Simulation summary

crystal; case; theory; remark; result
Si2N2O on Si(001); "Si atom (bonded to 2 O at 1.58 to 1.59 Å and 2 N at 1.68 to 1.69 Å; 4.1 Å into the amorphous Si2N2O from the interface) in a stack"; PBEsol ΔSCF on HSE06 geometries; "atoms' shifts narrowly missed their lab check; one small model of the interface; the frozen core made Si's shifts 12% too large in test molecules; includes this model's interface dipole"; "Si 2p core-level shift with respect to the mean binding energy in the silicon interior 2.32 eV; Si 2p BE shift due to initial-state effects, relative to the average BE inside the Si 0.63 eV; electronic relaxation contribution to the Si 2p BE shift from the average over interior atoms of the silicon layer 1.69 eV"
Si(110)–SiO2 interface; "Si atom (bonded to 4 O at 1.57 to 1.74 Å; 2.4 Å from the defect's centre; 2.1 Å into the amorphous SiO2 from the interface) at interstitial H (charge +1; 3.0 Å into the amorphous SiO2 from the interface) in a stack"; PBEsol ΔSCF on HSE06 geometries; "atoms' shifts narrowly missed their lab check; one small model of the interface; the frozen core made Si's shifts 12% too large in test molecules"; "ΔEB(Si 2p) relative to the same atom in the defect-free system 1.37 eV; initial-state Si 2p binding energy shift relative to the same atom in the defect-free structure 1.43 eV; final-state relaxation contribution to the Si 2p BE shift vs. the same atom with no defect -0.06 eV"